Calculated properties

Formula; Symmetry; Case; Functional; Remark; Result
α-Si3N4; -; C_N, at the 2a Wyckoff position with 3 Si nearest neighbours, average distance 1.73 Å; G₀W₀@r²SCAN + r²SCAN relaxation energies; "the host's gap may be too narrow; not converged with the cell's size; not checked against measurements"; "transition level above valence band (+1/0) 1.73 eV; transition level above valence band (0/-1) 2.91 eV"
Ru_W with an adjacent S vacancy in freestanding single-layer 2H-WS2; -; -; r²SCAN+rVV10; such values missed their lab check; "transition level above valence band (+1/0) 0.20 eV; transition level below conduction band (+1/0) 1.77 eV; transition level relative to the vacuum level (+1/0) -5.75 eV; transition level above valence band (0/-1) 1.77 eV; transition level below conduction band (0/-1) 0.21 eV; transition level relative to the vacuum level (0/-1) -4.19 eV"
orthorhombic HfZrO4; Cmmm; As_i; G₀W₀@r²SCAN + r²SCAN relaxation energies; "a lower state may be missing; a charge may not be stable; the host's gap may be too narrow; the carriers probably lie mostly on the host's atoms; not converged with the cell's size; not checked against measurements"; transition level above valence band (-3/-4) 5.00 eV
α-Al2O3; R-3c; B_O; DD-RSH-CAM; the host's gap may be too wide; "transition level above valence band (-2/-3) 8.83 eV; transition level below conduction band (-2/-3) 1.15 eV"
m-ZrO2; -; Sn_Zr; r²SCAN with HSE06 band edges; "the host's gap may be too narrow; the carriers probably lie mostly on the host's atoms"; "transition level above valence band (0/-2) 4.39 eV; transition level below conduction band (0/-2) 0.81 eV"
A-type La2O3; -; Ni_i; r²SCAN with HSE06 band edges; "a lower state may be missing; less sure for a partly filled d or f shell; r2SCAN misplaces the host's 4f levels; a charge may not be stable; the host's gap may be too narrow"; "transition level above valence band (+3/+2) 0.83 eV; transition level below conduction band (+3/+2) 4.45 eV"
bixbyite In2O3; -; V_O–V_O pair, total magnetic moment 1 μB for q = +3 and 0 μB for q = +2, metastable configuration at q = +3; HSE06 hybrid DFT; "one charge is never the lowest (negative U); the pair isn't bound at some charges"; "transition level above valence band (+3/+2) 1.26 eV; transition level below conduction band (+3/+2) 1.35 eV"
rhombohedral YOF; R-3m; P_F; r²SCAN with HSE06 band edges; "a charge may not be stable; the host's gap may be too narrow"; "transition level above valence band (0/-1) 3.95 eV; transition level below conduction band (0/-1) 2.69 eV; transition level above valence band (-1/-2) 4.17 eV; transition level below conduction band (-1/-2) 2.47 eV"
B-Nb2O5; C2/c; Y on Nb's site; DD-RSH-CAM; -; "transition level above valence band (0/-2) 2.21 eV; transition level below conduction band (0/-2) 2.75 eV"
Hf_ad on free-standing ML 2H-WSe2; -; -; r²SCAN+rVV10+SOC; "the same atoms are lower as another defect; such values missed their lab check"; "transition level above valence band (+1/0) 0.79 eV; transition level below conduction band (+1/0) 0.62 eV; transition level relative to the vacuum level (+1/0) -4.30 eV; transition level above valence band (0/-1) 1.66 eV; transition level below conduction band (0/-1) -0.25 eV; transition level relative to the vacuum level (0/-1) -3.43 eV"
monoclinic HfO2; -; Ag_i, net spin moment: 0 μB for charge +1, 1 μB for charge 0; HSE06 hybrid DFT; one charge is never the lowest (negative U); "transition level above valence band (+1/0) 4.98 eV; transition level below conduction band (+1/0) 0.74 eV"
monoclinic InGaZnO4; P2/m; V_O–Mg_Zn pair, cation-ordered cell, O site with 3 In + 1 Zn neighbours and average bond length 2.12 Å, M = 0 μB at charge +2, M = 1 μB at charge +1; HSE06 hybrid DFT; "one charge is never the lowest (negative U); the pair isn't bound at some charges"; "transition level above valence band (+2/+1) 2.62 eV; transition level below conduction band (+2/+1) 0.40 eV"
tetragonal BaTiO3; P4mm; Sn_Ba; r²SCAN with HSE06 band edges; "the perfect host is probably unstable at 0 K; a charge may not be stable; the host's gap is unsure"; "transition level above valence band (+2/+1) 1.44 eV; transition level below conduction band (+2/+1) 1.86 eV; transition level above valence band (+1/0) 1.67 eV; transition level below conduction band (+1/0) 1.64 eV"
α-AlF3; R-3c; interstitial Mo; HSE06 hybrid DFT; "a lower state may be missing; less sure for a partly filled d or f shell; the host's gap may be too narrow; this method missed its lab check"; "transition level above valence band (0/-1) 8.65 eV; transition level below conduction band (0/-1) 1.88 eV; transition level above valence band (-1/-2) 10.19 eV; transition level below conduction band (-1/-2) 0.35 eV"
monoclinic ScAl7N8; Cm; La_Sc, ordered phase of the alloy; r²SCAN with HSE06 band edges + a polaron self-interaction correction; "less sure for a partly filled d or f shell; the host's gap may be too narrow"; "transition level above valence band (+1/0) 1.25 eV; transition level below conduction band (+1/0) 4.10 eV"
W adatom (on S face) on free-standing Janus 2H-WSSe monolayer; -; -; r²SCAN+rVV10; "the same atoms are lower as another defect; such values missed their lab check"; "transition level above valence band (-1/-2) 2.35 eV; transition level below conduction band (-1/-2) -0.50 eV; transition level relative to the vacuum level (-1/-2) -3.31 eV"
1T-PtS2 (monolayer, free-standing), defect: Bi adatom; -; -; HSE06 hybrid DFT; "depends on the cell's size; such values missed their lab check"; "transition level above valence band (+1/0) 1.17 eV; transition level below conduction band (+1/0) 1.51 eV; transition level relative to the vacuum level (+1/0) -5.84 eV"
sinoite (Si2ON2); -; As_Si; HSE06 hybrid DFT; "the host's gap may be too narrow; this method missed its lab check"; "transition level above valence band (+1/-1) 3.66 eV; transition level below conduction band (+1/-1) 2.93 eV; transition level above valence band (-1/-3) 5.60 eV; transition level below conduction band (-1/-3) 1.00 eV"
Y_ad on free-standing ML 2H-MoTe2; -; -; dielectric-dependent range-separated hybrid r²SCAN; such values missed their lab check; "transition level above valence band (+2/+1) 0.37 eV; transition level below conduction band (+2/+1) 1.54 eV; transition level relative to the vacuum level (+2/+1) -5.03 eV; transition level above valence band (+1/0) 1.12 eV; transition level below conduction band (+1/0) 0.78 eV; transition level relative to the vacuum level (+1/0) -4.28 eV"
zincblende ZnTe; -; N_i; HSE06 hybrid DFT; "a lower state may be missing; spin-orbit coupling matters here, and is left out; a charge may not be stable; this method missed its lab check"; "transition level above valence band (-1/-3) 2.11 eV; transition level below conduction band (-1/-3) 0.21 eV"
ferroelectric LiTaO3; R3c; Ti_Ta; HSE06 hybrid DFT; "less sure for a partly filled d or f shell; the host's gap is unsure; this method missed its lab check"; "transition level above valence band (+3/+2) 1.26 eV; transition level below conduction band (+3/+2) 4.23 eV; transition level above valence band (-1/-2) 4.71 eV; transition level below conduction band (-1/-2) 0.78 eV"
Al on S's site in free-standing monolayer 2H-MoS2; -; -; r²SCAN+rVV10; such values missed their lab check; "transition level above valence band (-1/-2) 2.34 eV; transition level below conduction band (-1/-2) -0.57 eV; transition level relative to the vacuum level (-1/-2) -3.82 eV"
V_Hf center (V = vanadium) in free-standing monolayer HfS2 (1T polytype); -; -; dielectric-dependent range-separated hybrid r²SCAN; "the defect holds the carrier little better than the perfect sheet does; one charge is never the lowest in HSE06 (negative U); such values missed their lab check"; "transition level above valence band (+1/0) 0.14 eV; transition level below conduction band (+1/0) 2.92 eV; transition level relative to the vacuum level (+1/0) -7.36 eV"
nitrogen substituting for oxygen in amorphous indium zinc oxide with In:Zn = 1:3; -; O site, d(O–In) = 2.08, 2.11, 2.35 Å and d(O–Zn) = 2.15 Å in the defect-free cell; HSE06 hybrid DFT; "a learned potential made the glass; not checked against measurements, and a related check on crystals missed; one site in one model"; transition level above valence band (+1/-1) 2.21 eV